Crystal & Space group & Case & experimental value & Functional & Remark & Result \\
\hline
rock-salt tin telluride & #225 & - & longitudinal speed of sound 3.23 km/s (298 K), transverse speed of sound 1838 m/s, or 1.838 km/s, Debye temperature 150 K (rock salt, 300 K) & r2SCAN+rVV10 & - & longitudinal sound speed in the polycrystalline material 3.713 km/s; vt (polycrystal) 2.222 km/s; θD from the mean sound velocity 231.3 K \\
sodium iron arsenide (NaFeAs) & #129 & neutral sodium monovacancy (V_Na), 24-site supercell & - & PBEsol & - & density of states N(E) averaged over approximately EF ± 0.4 eV 0.649 states/eV per atom \\
monoclinic InGaO3 & C2/m & (100) surface, 12.7 Å film & - & PBEsol & - & ionization potential (IP) 6.74 eV \\
LiCuHgI4 & #16 & - & - & SCAN & doubtful: it includes the strain energy of another functional's geometry & formation enthalpy -0.72 eV atom⁻¹ \\
In2AlGaSe2Te2 & #6 & two-dimensional crystal, layer count 1 & - & PBE+D3(BJ) & - & cleavage energy 0.31 J m-2 \\
AuSn2 & I4/mmm & (001) surface, 19.4 Å film & - & LDA & - & density of states N(E) averaged over approximately EF ± 0.2 eV 0.377 states/eV per atom \\
InGaSSe & Pm & - & - & r2SCAN+D4 & doubtful: it includes the strain energy of another functional's geometry & formation enthalpy -0.70 eV atom⁻¹ \\
β-sodium aluminate & - & - & - & PBE & - & computed band gap Eg 3.81 eV \\
SiSn & #8 & substitutional boron impurity at the silicon site (B_Si) (site 5 of 5), 1 out of 15 & - & r2SCAN & doubtful & ΔE_sub 1.01 eV \\
Ta2TiC3(10-10) & #164 & 10.8-Å-thick slab & - & PET-OMat-S (machine-learned potential) & - & γ_surf 3.45 J m-2 \\
half-Heusler ScPdSb & F-43m & Sr substituting for Sc, 1 in 8 & - & r2SCAN & - & a-axis length 6.407 Å; average distance from the dopant site to its 4 nearest neighbors 2.905 Å; relative change in volume per atom 3.109 % \\
AgAl4(10-11) & #166 & 5.0-Å-thick slab & - & vdW-DF2 & - & electron work function 4.18 eV \\